Relaxed structures from a DFT study of the reaction N-H* + BMe3 → N-BMe2* + CH4 (first ligand exchange) on β-Si3N4(0001) with 6.0 NH2 and 6.0 NH per nm²

They can include metastable forms, forms that only their symmetry keeps from distorting, and reference structures, such as a clean host or a free molecule. Many lattices were held, and may come from another functional. Learned potentials proposed many of the starting structures, and made any amorphous part.

A slab (1 B, 3 C, 54 H, 69 N and 45 Si atoms), relaxed in r2SCAN+rVV10 with the first 60 atoms held:
172
Lattice="13.1581 0 0 -6.5791 11.3953 0 0 0 27.5" pbc="T T F"
H 10.907 0.976 6
H 6.859 1.361 6
H 1.971 1.461 6
H 4.328 4.775 6
H 0.28 5.159 6
H 8.55 5.26 6
H -2.251 8.573 6
H 6.859 8.958 6
H 1.971 9.058 6
H 4.546 1.866 6.36
H -0.657 2.727 6.36
H 9.269 3.005 6.359
H -2.033 5.664 6.36
H 5.922 6.525 6.36
H 2.689 6.803 6.359
H 4.546 9.463 6.36
H -0.657 10.323 6.36
H -3.89 10.602 6.359
N 8.772 0 7.197
Si 10.487 0.212 7.197
Si 7.731 1.379 7.197
Si 1.52 2.207 7.197
N -0.203 2.392 7.197
N 4.609 2.426 7.197
N 8.752 2.779 7.197
N 2.193 3.798 7.197
Si 3.908 4.011 7.197
Si 1.152 5.177 7.197
Si 8.099 6.006 7.197
N -1.97 6.225 7.197
N 6.376 6.191 7.197
N 2.173 6.577 7.197
N -4.386 7.597 7.197
Si -2.672 7.809 7.197
Si 7.731 8.975 7.197
Si 1.52 9.804 7.197
N -0.203 9.989 7.197
N 4.609 10.023 7.197
N -4.406 10.375 7.197
N 4.386 0 8.649
N 10.985 1.02 8.649
N 1.97 1.372 8.649
N 6.783 1.406 8.649
Si 5.059 1.591 8.649
Si -1.152 2.42 8.649
Si 9.251 3.586 8.649
N -2.193 3.799 8.649
N 4.406 4.818 8.649
N 0.203 5.205 8.649
N 8.549 5.171 8.649
Si -1.52 5.389 8.649
Si 5.427 6.218 8.649
Si 2.672 7.384 8.649
N 4.386 7.597 8.649
N -2.173 8.617 8.649
N 1.97 8.969 8.649
N 6.782 9.003 8.649
Si 5.059 9.188 8.649
Si -1.152 10.017 8.649
Si -3.908 11.183 8.649
N 8.77 -0.001 10.127
Si 10.489 0.205 10.102
Si 7.738 1.392 10.1
Si 1.505 2.205 10.103
N -0.22 2.388 10.095
N 4.616 2.411 10.093
N 8.759 2.793 10.093
N 2.192 3.797 10.13
Si 3.912 3.996 10.099
Si 1.157 5.185 10.099
Si 8.088 6.008 10.101
N -1.963 6.213 10.093
N 6.362 6.191 10.094
N 2.178 6.589 10.089
N -4.384 7.598 10.132
Si -2.663 7.799 10.104
Si 7.74 8.986 10.103
Si 1.506 9.805 10.098
N -0.219 9.984 10.1
N 4.614 10.01 10.1
N -4.396 10.388 10.095
N 0.209 5.215 11.548
Si 2.67 7.392 11.546
N 10.971 1.014 11.552
N 1.953 1.372 11.555
N 6.797 1.421 11.551
Si 5.078 1.586 11.555
Si -1.166 2.408 11.556
Si 9.246 3.602 11.555
N -2.194 3.799 11.646
N 4.408 4.801 11.55
N 8.53 5.175 11.554
Si -1.509 5.385 11.553
Si 5.417 6.202 11.552
N 4.388 7.595 11.65
N -2.165 8.597 11.563
N 1.959 8.974 11.556
N 6.8 9.007 11.559
Si 5.081 9.183 11.556
Si -1.158 10 11.567
Si -3.907 11.198 11.556
N -2.186 11.391 11.654
N -0.161 2.41 12.938
N 4.555 2.455 12.928
N 8.75 2.733 12.936
N -2.019 6.249 12.936
N 6.422 6.213 12.934
N 2.182 6.497 12.92
N 4.579 10.071 12.928
N -4.403 10.326 12.94
Si 10.481 0.242 13.028
Si 7.715 1.378 13.022
Si 1.535 2.201 13.02
Si 3.889 4.021 13.01
Si 1.132 5.144 13.011
Si 8.118 6.002 13.02
Si -2.681 7.821 13.027
Si 7.736 8.961 13.02
Si 1.543 9.841 12.999
N -0.151 10.004 12.962
N 8.775 0.012 13.173
N 2.187 3.792 13.173
N 8.77 7.591 13.18
H 4.15 1.821 13.618
H 9.5 2.695 13.627
H -0.496 3.09 13.623
H -2.429 5.612 13.621
H 2.953 6.397 13.585
H 6.043 6.841 13.64
H -3.644 10.277 13.622
H -0.488 10.704 13.629
H 4.773 9.576 13.791
H 1.588 7.94 14.242
H 3.019 8.623 14.243
N 10.912 1.121 14.439
N 6.693 1.317 14.393
N 2.106 1.383 14.428
N 4.324 4.935 14.413
N 0.133 5.083 14.413
N 8.671 5.176 14.428
N -2.251 8.722 14.434
N 2.037 8.848 14.408
H 6.027 2.062 14.531
H -0.531 5.837 14.532
N 6.753 8.933 14.452
H 1.819 0.426 14.576
H 11.881 1.36 14.594
H 8.36 4.226 14.58
H 5.308 5.097 14.576
H -1.276 8.932 14.597
H 6.396 9.812 14.805
H 7.172 8.422 15.22
H 10.443 0.839 15.29
H 7.086 0.972 15.257
H 2.058 1.924 15.282
H 3.855 4.649 15.264
H 0.644 4.931 15.274
H 8.667 5.715 15.283
H -2.705 8.423 15.287
B 2.012 9.082 16.107
H 4.096 10.033 16.082
H 0.184 10.467 16.117
H 4.151 8.269 16.22
H 1.74 11.332 16.207
H 0.258 7.627 16.318
H 1.834 6.824 16.383
C 3.58 9.163 16.518
C 1.209 10.418 16.511
C 1.296 7.741 16.667
H 3.694 9.254 17.605
H 1.12 10.466 17.603
H 1.255 7.753 17.763

A slab (1 B, 3 C, 54 H, 69 N and 45 Si atoms), relaxed in r2SCAN+rVV10 with the first 60 atoms held:
172
Lattice="13.1581 0 0 -6.5791 11.3953 0 0 0 27.5" pbc="T T F"
H 10.907 0.976 6
H 6.859 1.361 6
H 1.971 1.461 6
H 4.328 4.775 6
H 0.28 5.159 6
H 8.55 5.26 6
H -2.251 8.573 6
H 6.859 8.958 6
H 1.971 9.058 6
H 4.546 1.866 6.36
H -0.657 2.727 6.36
H 9.269 3.005 6.359
H -2.033 5.664 6.36
H 5.922 6.525 6.36
H 2.689 6.803 6.359
H 4.546 9.463 6.36
H -0.657 10.323 6.36
H -3.89 10.602 6.359
N 8.772 0 7.197
Si 10.487 0.212 7.197
Si 7.731 1.379 7.197
Si 1.52 2.207 7.197
N -0.203 2.392 7.197
N 4.609 2.426 7.197
N 8.752 2.779 7.197
N 2.193 3.798 7.197
Si 3.908 4.011 7.197
Si 1.152 5.177 7.197
Si 8.099 6.006 7.197
N -1.97 6.225 7.197
N 6.376 6.191 7.197
N 2.173 6.577 7.197
N -4.386 7.597 7.197
Si -2.672 7.809 7.197
Si 7.731 8.975 7.197
Si 1.52 9.804 7.197
N -0.203 9.989 7.197
N 4.609 10.023 7.197
N -4.406 10.375 7.197
N 4.386 0 8.649
N 10.985 1.02 8.649
N 1.97 1.372 8.649
N 6.783 1.406 8.649
Si 5.059 1.591 8.649
Si -1.152 2.42 8.649
Si 9.251 3.586 8.649
N -2.193 3.799 8.649
N 4.406 4.818 8.649
N 0.203 5.205 8.649
N 8.549 5.171 8.649
Si -1.52 5.389 8.649
Si 5.427 6.218 8.649
Si 2.672 7.384 8.649
N 4.386 7.597 8.649
N -2.173 8.617 8.649
N 1.97 8.969 8.649
N 6.782 9.003 8.649
Si 5.059 9.188 8.649
Si -1.152 10.017 8.649
Si -3.908 11.183 8.649
Si 10.492 0.2 10.102
Si 7.738 1.389 10.102
Si 1.505 2.207 10.102
N -0.22 2.391 10.094
N 4.615 2.413 10.092
N 8.761 2.79 10.093
N 2.192 3.799 10.133
Si 3.914 3.998 10.1
Si 1.159 5.189 10.101
Si 8.087 6.007 10.101
N -1.961 6.212 10.094
N 6.362 6.19 10.093
N 2.181 6.591 10.092
N -4.386 7.597 10.131
Si -2.664 7.797 10.102
Si 7.738 8.987 10.1
Si 1.504 9.801 10.108
N -0.22 9.988 10.095
N 4.615 10.009 10.095
N -4.4 10.389 10.093
N 2.192 11.392 10.136
Si 2.672 7.398 11.55
N 4.382 0.002 11.639
N 10.991 0.999 11.558
N 1.947 1.374 11.556
N 6.794 1.425 11.553
Si 5.074 1.586 11.552
Si -1.164 2.407 11.556
Si 9.247 3.601 11.555
N -2.192 3.798 11.645
N 4.415 4.798 11.554
N 0.216 5.224 11.556
N 8.532 5.173 11.554
Si -1.505 5.385 11.555
Si 5.42 6.204 11.554
N 4.389 7.596 11.645
N -2.167 8.6 11.555
N 1.941 8.967 11.573
N 6.795 9.018 11.554
Si 5.076 9.184 11.554
Si -1.168 10.009 11.554
Si -3.915 11.198 11.554
N -0.157 2.428 12.937
N 4.556 2.446 12.932
N 8.755 2.726 12.935
N 6.424 6.22 12.936
N -2.018 6.25 12.936
N 2.214 6.493 12.929
N -0.17 10.04 12.938
N 4.55 10.048 12.935
N -4.403 10.32 12.936
Si 10.469 0.231 13.023
Si 7.716 1.371 13.021
Si 1.535 2.205 13.02
Si 3.899 4.017 13.013
Si 1.147 5.153 13.016
Si 8.119 6.005 13.018
Si -2.68 7.824 13.018
Si 7.727 8.958 13.014
Si 1.519 9.823 13.033
N 8.766 0.006 13.184
N 2.194 3.793 13.181
N -4.385 7.595 13.178
H 4.138 1.812 13.615
H 9.51 2.679 13.621
H -0.494 3.112 13.617
H -2.434 5.618 13.621
H 3.012 6.366 13.559
H 6.088 6.904 13.615
H 4.204 9.412 13.65
H -3.641 10.269 13.615
H -0.516 10.719 13.617
H 1.94 7.893 14.157
N 10.926 1.133 14.42
N 6.704 1.314 14.414
N 2.096 1.371 14.424
N 4.339 4.93 14.413
N 0.146 5.106 14.421
N 8.677 5.175 14.425
N -2.241 8.727 14.422
N 1.945 8.88 14.427
N 6.719 8.889 14.417
H 11.908 1.358 14.518
H 6.035 2.061 14.536
H 5.319 5.145 14.542
H -0.517 5.863 14.535
H 1.795 0.414 14.552
H 8.37 4.221 14.56
H -1.26 8.927 14.564
H 6.089 9.665 14.567
H 10.536 0.802 15.293
H 7.162 1.068 15.281
H 2.034 1.901 15.284
H 3.906 4.627 15.275
H 0.649 4.932 15.282
H 8.615 5.71 15.281
H -2.682 8.411 15.276
H 7.213 8.661 15.27
B 2.051 9.075 15.82
H 2.161 11.324 15.874
H 2.398 6.874 16.198
C 1.861 10.487 16.509
H 4.798 10.052 16.565
C 2.32 7.819 16.745
H 0.789 10.619 16.718
H 6.278 11.029 16.724
C 5.586 10.368 17.248
H 3.248 7.952 17.315
H 1.531 7.712 17.501
H 2.372 10.567 17.472
H 6.122 9.49 17.61
H 5.144 10.898 18.091

A slab (1 B, 3 C, 54 H, 69 N and 45 Si atoms), relaxed in r2SCAN+rVV10 with the first 60 atoms held:
172
Lattice="13.1581 0 0 -6.5791 11.3953 0 0 0 27.5" pbc="T T F"
H 10.907 0.976 6
H 6.859 1.361 6
H 1.971 1.461 6
H 4.328 4.775 6
H 0.28 5.159 6
H 8.55 5.26 6
H -2.251 8.573 6
H 6.859 8.958 6
H 1.971 9.058 6
H 4.546 1.866 6.36
H -0.657 2.727 6.36
H 9.269 3.005 6.359
H -2.033 5.664 6.36
H 5.922 6.525 6.36
H 2.689 6.803 6.359
H 4.546 9.463 6.36
H -0.657 10.323 6.36
H -3.89 10.602 6.359
N 8.772 0 7.197
Si 10.487 0.212 7.197
Si 7.731 1.379 7.197
Si 1.52 2.207 7.197
N -0.203 2.392 7.197
N 4.609 2.426 7.197
N 8.752 2.779 7.197
N 2.193 3.798 7.197
Si 3.908 4.011 7.197
Si 1.152 5.177 7.197
Si 8.099 6.006 7.197
N -1.97 6.225 7.197
N 6.376 6.191 7.197
N 2.173 6.577 7.197
N -4.386 7.597 7.197
Si -2.672 7.809 7.197
Si 7.731 8.975 7.197
Si 1.52 9.804 7.197
N -0.203 9.989 7.197
N 4.609 10.023 7.197
N -4.406 10.375 7.197
N 4.386 0 8.649
N 10.985 1.02 8.649
N 1.97 1.372 8.649
N 6.783 1.406 8.649
Si 5.059 1.591 8.649
Si -1.152 2.42 8.649
Si 9.251 3.586 8.649
N -2.193 3.799 8.649
N 4.406 4.818 8.649
N 0.203 5.205 8.649
N 8.549 5.171 8.649
Si -1.52 5.389 8.649
Si 5.427 6.218 8.649
Si 2.672 7.384 8.649
N 4.386 7.597 8.649
N -2.173 8.617 8.649
N 1.97 8.969 8.649
N 6.782 9.003 8.649
Si 5.059 9.188 8.649
Si -1.152 10.017 8.649
Si -3.908 11.183 8.649
N 8.771 -0.001 10.125
Si 10.49 0.206 10.101
Si 7.739 1.391 10.102
Si 1.506 2.207 10.102
N -0.218 2.392 10.093
N 4.618 2.409 10.096
N 8.759 2.793 10.094
N 2.192 3.798 10.128
Si 3.914 3.995 10.1
Si 1.157 5.186 10.1
Si 8.087 6.007 10.101
N -1.962 6.213 10.093
N 6.362 6.19 10.093
N 2.179 6.59 10.09
N -4.384 7.596 10.127
Si -2.663 7.798 10.101
Si 7.74 8.985 10.101
Si 1.507 9.806 10.098
N -0.218 9.984 10.099
N 4.612 10.011 10.099
N -4.398 10.389 10.095
N 10.974 1.019 11.547
Si 2.673 7.394 11.545
N 1.958 1.376 11.553
N 6.799 1.416 11.557
Si 5.081 1.585 11.56
Si -1.165 2.413 11.553
Si 9.245 3.602 11.557
N -2.194 3.803 11.647
N 4.41 4.797 11.552
N 0.213 5.221 11.552
N 8.528 5.174 11.554
Si -1.507 5.39 11.557
Si 5.416 6.199 11.551
N 4.389 7.592 11.645
N -2.17 8.6 11.557
N 1.963 8.975 11.555
N 6.796 9.003 11.556
Si 5.078 9.182 11.552
Si -1.158 9.998 11.566
Si -3.907 11.199 11.555
N -2.186 11.391 11.656
N -0.15 2.427 12.928
N 4.576 2.455 12.94
N 8.747 2.735 12.942
N 6.419 6.207 12.935
N -2.017 6.258 12.938
N 2.19 6.505 12.925
N 4.582 10.069 12.926
N -4.413 10.33 12.937
Si 10.492 0.245 13.025
Si 7.723 1.37 13.026
Si 1.543 2.207 13.017
Si 3.902 4.021 13.019
Si 1.141 5.151 13.013
Si 8.114 6 13.02
Si -2.692 7.827 13.02
Si 7.731 8.961 13.014
Si 1.546 9.84 12.998
N -0.148 9.995 12.959
N 8.786 0.01 13.163
N 2.197 3.797 13.172
N 8.76 7.59 13.167
H 4.167 1.824 13.631
H 9.5 2.692 13.63
H -0.486 3.108 13.612
H -2.426 5.623 13.625
H 2.969 6.402 13.581
H -3.649 10.266 13.615
H -0.489 10.676 13.641
H 6.027 6.813 13.651
H 4.861 9.603 13.782
H 1.679 7.928 14.225
H 3.057 8.729 14.295
N 10.946 1.138 14.416
N 6.732 1.267 14.427
N 2.112 1.386 14.422
N 4.328 4.937 14.418
N 0.143 5.094 14.418
N 8.675 5.182 14.429
N -2.3 8.754 14.412
N 2.051 8.868 14.415
H 11.917 1.397 14.516
H -0.522 5.845 14.546
N 6.752 8.961 14.458
H 1.839 0.424 14.564
H 6.066 2.002 14.613
H 8.375 4.232 14.595
H 5.307 5.088 14.615
H -1.334 8.971 14.61
H 6.49 9.872 14.818
H 7.164 8.428 15.215
H 10.54 0.819 15.286
H 7.188 0.939 15.269
H 2.076 1.918 15.281
H 3.811 4.725 15.26
H 0.642 4.906 15.278
H 8.695 5.726 15.281
H -2.775 8.478 15.261
H -0.168 10.074 16.002
B 1.902 9.08 16.084
H 2.37 11.321 16.145
H -0.234 8.308 16.203
H 3.824 10.303 16.211
H 2.009 6.809 16.331
H 3.606 7.568 16.358
C 0.339 9.211 16.458
C 2.771 10.371 16.524
C 2.555 7.706 16.66
H 0.234 9.337 17.543
H 2.783 10.451 17.618
H 2.543 7.695 17.756

A slab (1 B, 3 C, 54 H, 69 N and 45 Si atoms), relaxed in r2SCAN+rVV10 with the first 60 atoms held:
172
Lattice="13.1581 0 0 -6.5791 11.3953 0 0 0 27.5" pbc="T T F"
H 10.907 0.976 6
H 6.859 1.361 6
H 1.971 1.461 6
H 4.328 4.775 6
H 0.28 5.159 6
H 8.55 5.26 6
H -2.251 8.573 6
H 6.859 8.958 6
H 1.971 9.058 6
H 4.546 1.866 6.36
H -0.657 2.727 6.36
H 9.269 3.005 6.359
H -2.033 5.664 6.36
H 5.922 6.525 6.36
H 2.689 6.803 6.359
H 4.546 9.463 6.36
H -0.657 10.323 6.36
H -3.89 10.602 6.359
N 8.772 0 7.197
Si 10.487 0.212 7.197
Si 7.731 1.379 7.197
Si 1.52 2.207 7.197
N -0.203 2.392 7.197
N 4.609 2.426 7.197
N 8.752 2.779 7.197
N 2.193 3.798 7.197
Si 3.908 4.011 7.197
Si 1.152 5.177 7.197
Si 8.099 6.006 7.197
N -1.97 6.225 7.197
N 6.376 6.191 7.197
N 2.173 6.577 7.197
N -4.386 7.597 7.197
Si -2.672 7.809 7.197
Si 7.731 8.975 7.197
Si 1.52 9.804 7.197
N -0.203 9.989 7.197
N 4.609 10.023 7.197
N -4.406 10.375 7.197
N 4.386 0 8.649
N 10.985 1.02 8.649
N 1.97 1.372 8.649
N 6.783 1.406 8.649
Si 5.059 1.591 8.649
Si -1.152 2.42 8.649
Si 9.251 3.586 8.649
N -2.193 3.799 8.649
N 4.406 4.818 8.649
N 0.203 5.205 8.649
N 8.549 5.171 8.649
Si -1.52 5.389 8.649
Si 5.427 6.218 8.649
Si 2.672 7.384 8.649
N 4.386 7.597 8.649
N -2.173 8.617 8.649
N 1.97 8.969 8.649
N 6.782 9.003 8.649
Si 5.059 9.188 8.649
Si -1.152 10.017 8.649
Si -3.908 11.183 8.649
Si 10.49 0.205 10.102
Si 7.739 1.392 10.1
Si 1.505 2.205 10.102
N -0.22 2.388 10.095
N 4.617 2.411 10.093
N 8.76 2.793 10.092
N 2.192 3.797 10.128
Si 3.913 3.995 10.099
Si 1.157 5.185 10.099
Si 8.087 6.007 10.101
N -1.962 6.213 10.093
N 6.361 6.191 10.094
N 2.178 6.59 10.089
N -4.383 7.597 10.13
Si -2.663 7.798 10.104
Si 7.741 8.985 10.102
Si 1.506 9.805 10.098
N -0.219 9.984 10.1
N 4.615 10.011 10.101
N -4.396 10.388 10.095
N 2.191 11.394 10.126
N 0.21 5.215 11.547
Si 2.67 7.393 11.546
N 10.97 1.015 11.553
N 1.954 1.373 11.554
N 6.798 1.42 11.551
Si 5.08 1.586 11.556
Si -1.166 2.408 11.556
Si 9.246 3.602 11.554
N -2.194 3.8 11.645
N 4.408 4.801 11.55
N 8.53 5.175 11.553
Si -1.508 5.386 11.554
Si 5.417 6.201 11.553
N -2.165 8.597 11.562
N 1.959 8.975 11.556
N 6.8 9.005 11.559
Si 5.082 9.183 11.556
Si -1.158 9.999 11.568
Si -3.906 11.198 11.556
N 4.388 7.595 11.652
N -2.185 11.391 11.653
N -0.16 2.408 12.937
N 4.558 2.456 12.928
N 8.75 2.733 12.935
N 6.423 6.21 12.935
N -2.016 6.251 12.936
N 2.182 6.497 12.92
N 4.584 10.073 12.928
N -4.406 10.327 12.939
Si 10.482 0.243 13.03
Si 7.716 1.378 13.023
Si 1.536 2.2 13.02
Si 3.89 4.022 13.011
Si 1.132 5.143 13.01
Si 8.119 6 13.02
Si -2.681 7.822 13.027
Si 7.736 8.96 13.019
Si 1.542 9.841 13
N -0.152 10.001 12.965
N 8.775 0.013 13.172
N 2.188 3.791 13.17
N 8.77 7.591 13.176
H 4.154 1.823 13.619
H 9.496 2.7 13.631
H -0.497 3.084 13.626
H -2.419 5.615 13.625
H 2.956 6.396 13.583
H 6.046 6.839 13.641
H -3.65 10.281 13.624
H -0.488 10.7 13.632
H 4.789 9.581 13.79
H 1.624 7.935 14.228
H 3.038 8.656 14.235
N 10.913 1.116 14.444
N 6.698 1.314 14.396
N 2.108 1.382 14.426
N 4.319 4.938 14.414
N 0.131 5.077 14.411
N 8.677 5.177 14.428
N -2.26 8.728 14.433
N 2.05 8.852 14.403
H 6.033 2.059 14.543
H -0.523 5.838 14.541
N 6.757 8.935 14.454
H 1.82 0.427 14.58
H 11.881 1.351 14.604
H 8.365 4.23 14.592
H 5.302 5.101 14.587
H -1.287 8.936 14.606
H 6.406 9.817 14.808
H 7.173 8.423 15.222
H 10.439 0.831 15.292
H 7.091 0.961 15.257
H 2.077 1.924 15.28
H 3.84 4.664 15.262
H 0.643 4.914 15.27
H 8.689 5.72 15.28
H -2.725 8.438 15.283
B 2.016 9.068 16.103
H 4.11 9.994 16.107
H 0.203 10.47 16.128
H 4.143 8.227 16.21
H 1.764 11.323 16.212
H 0.243 7.632 16.29
H 1.809 6.81 16.353
C 3.582 9.121 16.523
C 1.229 10.413 16.517
C 1.28 7.73 16.645
H 3.692 9.189 17.613
H 1.145 10.459 17.61
H 1.234 7.73 17.741

A slab (1 B, 3 C, 54 H, 69 N and 45 Si atoms), relaxed in r2SCAN+rVV10 with the first 60 atoms held:
172
Lattice="13.1581 0 0 -6.5791 11.3953 0 0 0 27.5" pbc="T T F"
H 10.907 0.976 6
H 6.859 1.361 6
H 1.971 1.461 6
H 4.328 4.775 6
H 0.28 5.159 6
H 8.55 5.26 6
H -2.251 8.573 6
H 6.859 8.958 6
H 1.971 9.058 6
H 4.546 1.866 6.36
H -0.657 2.727 6.36
H 9.268 3.005 6.359
H -2.033 5.664 6.36
H 5.922 6.525 6.36
H 2.69 6.803 6.359
H 4.546 9.463 6.36
H -0.657 10.323 6.36
H -3.89 10.602 6.359
N 8.772 0 7.197
Si 10.487 0.212 7.197
Si 7.731 1.378 7.197
Si 1.52 2.207 7.197
N -0.203 2.392 7.197
N 4.609 2.426 7.197
N 8.752 2.779 7.197
N 2.193 3.798 7.197
Si 3.908 4.011 7.197
Si 1.152 5.177 7.197
Si 8.099 6.006 7.197
N -1.97 6.225 7.197
N 6.376 6.19 7.197
N 2.173 6.577 7.197
N -4.386 7.597 7.197
Si -2.672 7.809 7.197
Si 7.731 8.975 7.197
Si 1.52 9.804 7.197
N -0.203 9.989 7.197
N 4.609 10.023 7.197
N -4.406 10.375 7.197
N 4.386 0 8.649
N 10.985 1.02 8.649
N 1.97 1.372 8.649
N 6.782 1.406 8.649
Si 5.059 1.591 8.649
Si -1.152 2.42 8.649
Si 9.251 3.586 8.649
N -2.193 3.798 8.649
N 4.406 4.818 8.649
N 0.203 5.205 8.649
N 8.549 5.171 8.649
Si -1.52 5.39 8.649
Si 5.427 6.218 8.649
Si 2.672 7.384 8.649
N 4.386 7.597 8.649
N -2.173 8.617 8.649
N 1.97 8.969 8.649
N 6.782 9.003 8.649
Si 5.059 9.188 8.649
Si -1.152 10.017 8.649
Si -3.908 11.183 8.649
N 8.773 0.002 10.125
Si 10.494 0.2 10.103
Si 7.738 1.388 10.098
Si 1.502 2.209 10.101
N -0.223 2.392 10.097
N 4.618 2.415 10.091
N 8.755 2.793 10.1
N 2.193 3.799 10.129
Si 3.912 4.001 10.101
Si 1.158 5.189 10.101
Si 8.085 6.006 10.102
N -1.963 6.211 10.095
N 6.361 6.189 10.094
N 2.181 6.589 10.092
N 8.771 7.596 10.127
Si -2.668 7.797 10.101
Si 7.737 8.986 10.101
Si 1.513 9.804 10.101
N -0.215 9.994 10.099
N 4.619 10.01 10.095
N -4.4 10.388 10.094
Si 5.068 1.585 11.546
N 1.973 8.978 11.547
N 4.381 0 11.646
N 10.985 1 11.558
N 1.95 1.379 11.553
N 6.791 1.409 11.557
Si -1.168 2.404 11.561
Si 9.237 3.601 11.567
N 4.415 4.801 11.553
N 0.212 5.212 11.553
N 8.533 5.177 11.556
Si -1.507 5.381 11.555
Si 5.422 6.206 11.558
Si 2.672 7.399 11.552
N 4.391 7.595 11.648
N -2.179 8.606 11.556
N 6.796 9.02 11.555
Si 5.076 9.184 11.558
Si -1.166 10.005 11.552
Si -3.918 11.202 11.552
N 10.957 3.794 11.658
N -0.162 2.407 12.941
N 4.539 2.448 12.926
N 6.429 6.213 12.939
N -2.005 6.255 12.937
N 2.177 6.513 12.927
N -0.151 9.99 12.926
N 4.573 10.049 12.942
N -4.412 10.33 12.936
Si 10.483 0.223 13.027
Si 7.748 1.338 13.001
Si 1.531 2.208 13.019
N 8.728 2.729 12.96
Si 3.89 4.033 13.013
Si 1.14 5.157 13.016
Si 8.125 6.015 13.02
Si -2.684 7.817 13.013
Si 7.718 8.966 13.02
Si 1.544 9.783 13.024
N 2.19 3.796 13.172
N -4.386 7.612 13.167
N 2.194 11.378 13.165
H 4.062 1.825 13.583
H 9.488 2.686 13.642
H -0.504 3.077 13.632
H -2.441 5.626 13.615
H 2.933 6.466 13.612
H 6.082 6.883 13.626
H 4.161 9.417 13.63
H -3.689 10.362 13.65
H -0.691 9.994 13.783
H 6.039 2.191 14.247
H 6.025 0.598 14.314
N 10.889 1.132 14.428
N 2.113 1.382 14.419
N 6.659 1.392 14.428
N 4.34 4.923 14.42
N 0.147 5.077 14.423
N 8.733 5.215 14.413
N 2.088 8.942 14.415
N 6.73 8.888 14.43
H 1.825 7.973 14.517
N -2.195 8.665 14.458
H 1.756 0.457 14.614
H 11.858 1.341 14.617
H 8.438 4.272 14.619
H 5.323 5.12 14.554
H -0.547 5.796 14.569
H 6.059 9.625 14.596
H -1.271 8.444 14.812
H -2.858 8.567 15.217
H 10.375 0.904 15.269
H 2.179 1.937 15.261
H 3.92 4.591 15.278
H 0.628 4.839 15.28
H 8.74 5.77 15.259
H 7.193 8.6 15.281
H 2.021 9.454 15.285
H 8.84 2.701 15.981
B 6.944 1.407 16.096
H 2.066 11.268 16.129
H 7.35 3.641 16.222
H 0.455 10.525 16.216
H 4.788 0.691 16.418
H 4.93 2.453 16.389
C 7.628 0.005 16.522
C 7.85 2.691 16.458
C 5.441 1.531 16.705
H 8.036 2.711 17.54
H 1.126 11.349 17.615
H 5.464 1.546 17.801
